DFT results

r2SCAN gives Zn2LiNaAs2 (#122) a binding energy of a hydrogen-like donor of 2.4 meV, an orbital radius of a hydrogen-like donor of 164.8 Å and a static permittivity that screens a point charge of 18.0.
r²SCAN+rVV10 predicts that CuLu2LiSe4 (#160) has a binding energy of a hydrogen-like donor of 59.1 meV, an orbital radius of a hydrogen-like donor of 7.7 Å and a static permittivity that screens a point charge of 15.6.